CrB-type zirconium monosilicide, uniaxial ε_[001] = -3%, ε$_⊥$ = 0 by DFT-PBEsol -> DOS near E$_F$ (about ±0.2 eV) 0.257 states/eV per atom, average Fermi velocity 5.281 10⁵ m/s, strain energy 13.74 meV/atom, σ (uniaxial, tension positive) -8.870 GPa